DFT results

1. I4P3SbZn4 (Cm, monoclinic): rev-vdW-DF2 energy of mixing from ZnSbI and ZnPI in the Cmcm structure -3.083 meV/atom